In3Al2P3As2(100) surface [Imm2], 8.2 Å film by WC => electron affinity (EA) 3.91 eV
HgFeC4N4S4 [I-4], neutral carbon-on-nitrogen antisite (CN), 28-atom cell, from the pure elements by SevenNet-l3i5 (machine-learned potential) => formation enthalpy 2.79 eV
HfZr2S3Se3 [Cm] by r2SCAN+D3(BJ) => hole conductivity effective mass (directional harmonic mean) 0.347 mₑ
Cs2ZnF5 [P4/mmm] by r2SCAN => lattice constant a 6.421 Å, lattice constant c 4.125 Å, mass per unit volume 4.160 g/cc, mean distance to the closest neighbouring atom 2.221 Å, nearest-neighbor distance averaged over F atoms 1.937 Å
W2P3 [C2/m] by PET-OMAD-S (machine-learned potential) => formation energy from the elements -0.44 eV/atom
half-Heusler ScNiBi(110) surface, 10.9 Å film by r2SCAN+SOC (remark: doubtful: it includes the strain energy of another functional's geometry) => surface energy per unit area 1.27 J/m^2
SrMg7Al5 [Cm], neutral magnesium monovacancy (VMg) (next to 5 Al, 8 Mg and 1 Sr), 26-atom cell by r2SCAN => mean outward relaxation of the nearest neighbours around the defect -0.008 Å, max. displacement of host atoms 0.230 Å
La3LuAl4O12 [Im-3m] by r2SCAN => volume per atom 10.6 Å³/atom
BaTaRhO6 [P312] by r2SCAN => lattice constant a 5.275 Å, lattice constant c 5.747 Å
SrHg3 [P63/mmc], sodium replacing strontium (NaSr), 1 in 6 by HSE06 (remark: doubtful: it includes the strain energy of another functional's geometry) => substitution energy E_sub 0.94 eV
MgLaRhGe2(100) surface [I-4m2], 10.4 Å film by EV93 => E_vac − EF 3.22 eV
Si [C2/m], (010) surface, 7.7 Å film, hydrogen-capped by rVV10 (remark: doubtful: it includes the strain energy of another functional's geometry) => γ (relative to bulk and molecular H2) 0.216 J/m^2